Calculated properties

trigonal hafnium tin sulfide Hf2SnS6 [P-31m], free-standing 2D crystal, 1L by TM => conduction band minimum below the vacuum level 5.67 eV
orthorhombic cesium thallium antimonide Cs2TlSb [Imm2], (010) facet, d_slab = 9.4 Å by HSE06 => conduction band minimum below the vacuum level 1.78 eV
matlockite-type BaFCl [P4/nmm], (100) facet, d_slab = 6.5 Å by r²SCAN => conduction band minimum below the vacuum level 0.71 eV
rhombohedral InS (indium monosulfide) [R-3m], free-standing 2D crystal, 1L by r2SCAN+D3(BJ) => conduction band minimum below the vacuum level 4.42 eV
tetragonal Sr2ZnO2I2 [I4/mmm], free-standing 2D crystal, 3-layer-thick film by HISS+SOC => conduction band minimum below the vacuum level 2.83 eV
monoclinic Mo3S3SeTe2 [Cm], free-standing 2D crystal, 2-layer-thick film by rVV10 (remark: doubtful) => conduction band minimum below the vacuum level 3.73 eV
GeTe2 (germanium ditelluride), thin film exposing the (001) face, around 12 angstroms thick, outermost tellurium swapped out for sulfur by LDA => conduction band minimum below the vacuum level 5.02 eV
ordered InTe0.375Se0.375S0.25, free-standing 2D crystal by r²SCAN (remark: doubtful) => conduction band minimum below the vacuum level 4.17 eV
K2CdSbH [P21/m], (010) surface, 9.6 Å film by r²SCAN => conduction band minimum below the vacuum level 1.80 eV
monoclinic ordered Sn0.5Ge0.5 [P21], (100) facet, d_slab = 12.6 Å, hydrogen termination by r²SCAN => conduction band minimum below the vacuum level 4.09 eV
Ca2CdSb2 [Pnma], (010) surface, 9.2 Å film by HSE03 => conduction band minimum below the vacuum level 3.26 eV
Cd5Se4Te [I-4], (100) surface, 9.7 Å film by LDA => conduction band minimum below the vacuum level 4.84 eV
rhombohedral BiSbSeTe2 [R-3m], free-standing 2D crystal, 3-layer-thick film by r2SCAN+D4 (remark: doubtful) => conduction band minimum below the vacuum level 4.46 eV
tetragonal HgGa2Po4 [I-42m], (101) facet, d_slab = 11.0 Å by HSE06 => conduction band minimum below the vacuum level 4.05 eV
rhombohedral lead cadmium telluride Pb3CdTe4 [R-3m], (11-20) facet, d_slab = 11.2 Å by SOGGA => conduction band minimum below the vacuum level 4.01 eV
ordered Mg0.5Hg0.5S, thin film exposing the (010) face, film thickness ~9 Å, plane indexed on the ordered lattice, Pb replacing the outermost Hg atoms by r²SCAN => conduction band minimum below the vacuum level 4.52 eV